Computed values

[PBEsol] intermetallic PdAuSn (110) surface (space group I4mm), 12.5 Å slab: calculated band gap = 0.00 eV